Calculated properties

## CaWO₃ (Imma, no. 74)
RPA@r2SCAN results
remark: doubtful: it includes the strain energy of another functional's geometry
formation energy: -2.4 eV/atom

## TaW2Se4Te2 (P3m1)
rVV10 results
formation energy: -0.3 eV/atom

## CaAg₂Al (P6₃/mmc, no. 194)
r²SCAN results
formation energy: -0.3 eV/atom

## LiZrRhSi (F-43m)
WC results
formation energy: -0.8 eV/atom

## Sr2InAg4Ga3 (P-4m2)
MS0 results
remark: doubtful: it includes the strain energy of another functional's geometry
formation energy: -0.4 eV/atom

## CdSnMg₂O₄ (Pmm2, no. 25)
HSE results
remark: doubtful: it includes the strain energy of another functional's geometry
formation energy: -1.6 eV/atom

## LiGe₂ (R3̄m, no. 166)
GGA-PBEsol results
formation energy: -0.1 eV/atom

## ScGaInYN4 (Pm)
AM05 results
remark: doubtful: it includes the strain energy of another functional's geometry
formation energy: -0.8 eV/atom

## LaIr₂In₂ (I4/mmm, no. 139)
GGA-PBEsol results
formation energy: -0.2 eV/atom

## Mo₅Ag₃ (C2/m, no. 12)
r²SCAN results
formation energy: 0.6 eV/atom

## La₂Cu₂Au₃ (C2/m, no. 12)
MACE-MPA-0 (machine-learned potential) results
formation energy: -0.5 eV/atom

## La₃RuGa₂Zn₃ (P6̄2m, no. 189)
GGA-PBEsol results
formation energy: -0.4 eV/atom

## TaW₃S₅Te₃ (P3m1, no. 156)
LDA results
remark: doubtful: it includes the strain energy of another functional's geometry
formation energy: -0.7 eV/atom

## LaY₄AlO₉ (Cm, no. 8)
SevenNet-0 (machine-learned potential) results
formation energy: -3.4 eV/atom

## Ca₂Co₂O₅ (P4/mmm, no. 123)
HSE results
remark: not the ground state; doubtful
formation energy: -1.9 eV/atom

## ordered Ti₁.₅Hf₁.₅V (Immm, no. 71)
r²SCAN results
formation energy: 0.2 eV/atom

## Na₂HgMnCl₆ (R3, no. 146)
PET-OMat-S (machine-learned potential) results
formation energy: -1.4 eV/atom

## K2ZrCl4Br2 (I4/m)
LDA results
formation energy: -2.1 eV/atom

## ordered GeS₀.₄Se₀.₆ (I4/mmm, no. 139)
LDA results
remark: doubtful: it includes the strain energy of another functional's geometry
formation energy: -0.3 eV/atom

## MgRh5P (P4/mmm)
WC results
remark: doubtful: it includes the strain energy of another functional's geometry
formation energy: -0.3 eV/atom

## Co₂Pd₅Ni₅ (C2/m, no. 12)
HSE results
remark: doubtful: it includes the strain energy of another functional's geometry
formation energy: -0.2 eV/atom

## RhPtAl2 (Fm-3m)
GGA-PBEsol results
formation energy: -1.0 eV/atom

## Na₂TlPSe₄ (I4̄2m, no. 121)
SevenNet-l3i5 (machine-learned potential) results
formation energy: -0.6 eV/atom

## TaRh₂Al (P4/mmm, no. 123)
BEEF-vdW results
formation energy: -0.8 eV/atom

## Fr₃RbAu₄ (Pmmm, no. 47)
GGA-PBEsol results
formation energy: -0.1 eV/atom

## ordered HfTe₁.₂₅S₀.₇₅ (Cm, no. 8)
LDA results
remark: doubtful: it includes the strain energy of another functional's geometry
formation energy: -1.1 eV/atom

## CaTiH₅ (Imma, no. 74)
HSE results
formation energy: -0.3 eV/atom

## Sr₂CN₂H₂ (P3̄m1, no. 164)
AM05 results
formation energy: -0.8 eV/atom

## IrSbTe (Pmn2₁, no. 31)
GGA-PBEsol results
formation energy: -0.4 eV/atom

## Sc₃InGa₂Al₄As₁₀ (C2, no. 5)
PET-MAD-S 1.6 (machine-learned potential) results
formation energy: -0.7 eV/atom

## Hf4Ni3Co (Pmmm)
r²SCAN results
remark: doubtful: it includes the strain energy of another functional's geometry
formation energy: -0.4 eV/atom

## Ba2Cu3 (R-3m)
GGA-PBEsol results
formation energy: 0.1 eV/atom